Calculated properties

LuGaSe2 (space group Pm); mBEEF; hole mass (harmonic mean over directions) 0.087 m_e